## Rb2Te in P4/nmm
DFT (LDA) results
calculated band gap: 1.56 eV
expt.: Rb2Te (phase not stated): band gap = 3.3 eV

## FeC2N2S2 in P-1
r²SCAN+rVV10 results
remark: doubtful
bulk modulus: 26 GPa